DFT results

Q: What does r²SCAN give for Pt3Ga2As [Cmcm]?
A: The reflectance (450 nm) is 51 %, the reflectance (550 nm) is 54 %, the reflectance (633 nm) is 57 % and the reflectance (650 nm) is 57 %.

Task: estimate the r²SCAN result for La12Ni6Ga [Im-3].
Answer: reflectance (450 nm) 53 %, reflectance (550 nm) 57 %, reflectance (633 nm) 60 % and reflectance (650 nm) 62 %

Task: estimate the r²SCAN result for Sc2CoRh [P4/mmm].
Answer: reflectance (450 nm) 44 %, reflectance (550 nm) 41 %, reflectance (633 nm) 42 % and reflectance (650 nm) 43 %

Q: What does r²SCAN give for Mg8Ir4B [Fd-3m]?
A: The reflectance (450 nm) is 56 %, the reflectance (550 nm) is 61 %, the reflectance (633 nm) is 58 % and the reflectance (650 nm) is 58 %.

Q: What does r²SCAN give for Sc3PdPtIn3 [P-6]?
A: The reflectance (450 nm) is 47 %, the reflectance (550 nm) is 55 %, the reflectance (633 nm) is 60 % and the reflectance (650 nm) is 61 %.

Q: What does r²SCAN give for La3Rh2Au2Ge4 [Immm]?
A: The reflectance (450 nm) is 45 %, the reflectance (550 nm) is 43 %, the reflectance (633 nm) is 46 % and the reflectance (650 nm) is 46 %.

Task: estimate the r²SCAN result for Zr5ZnAl4 [P4/mmm].
Answer: reflectance (450 nm) 49 %, reflectance (550 nm) 47 %, reflectance (633 nm) 50 % and reflectance (650 nm) 51 %

Q: What does r²SCAN give for ScHf3Cu2 [P4mm]?
A: The reflectance (450 nm) is 53 %, the reflectance (550 nm) is 57 %, the reflectance (633 nm) is 53 % and the reflectance (650 nm) is 53 %.